Calculated properties

Compound	Space group	System	Method	Remark	Work function Φ [eV]
Al₃FeZr₃Si₂	P6̄2m, #189	(101̄0) surface plane, 11.4 Å thick film	PBEsol	-	3.6
WLuO₄	P2/c, #13	(010) surface plane, 16.4 Å thick film	PBEsol	-	3.7
Th₂NBiO	I4̄m2, #119	(100) surface plane, 8.1 Å thick film	mBEEF	-	3.0
SnIn₅Au₃	-	thin (010)-oriented layer, film thickness ~14 Å, {110}-oriented with respect to the parent cubic axes	r2SCAN	-	4.3
V8Co	I4/mmm	(110) surface, 6.2 Å film	GAM	-	4.7
Pd2NiSn4	R-3m	(10-11) surface, 3.6 Å film	PBEsol	-	4.4
HfTi2Sb	Cmcm	(001) surface, 5.9 Å film	MS-PBEl	-	3.8
HfTaSi	I4/mmm	(001) surface, 7.2 Å film	HSE06	-	3.2
ZrTe (zirconium monotelluride)	-	isolated sheet	PBEsol	-	3.7
Pd₃Sb₂	Ibam, #72	(010) surface plane, 5.4 Å thick film	PBEsol	-	4.3
MgSc2N	P63/mmc	(11-20) surface, 6.4 Å film	HSE06	-	3.1
Cr₅V₄	I4/mmm, #139	(110) surface plane, 18.3 Å thick film	mBEEF	-	4.8
AuPdCa₂	Fm3̄m, #225	(110) surface plane, 5.0 Å thick film	r2SCAN+SOC	-	2.6
ZrCu₂S₃	-	iodine substituting for sulfur (next to 2 Cu and 2 Zr) in a sheet, 1/18 substitution	r2SCAN+D3(BJ)	doubtful	4.6
K5LiSb2	R-3m	(10-10) surface, 8.6 Å film	r2SCAN	-	2.5
MoNi2Cu	P4/mmm	(110) surface, 3.7 Å film	r2SCAN	-	4.7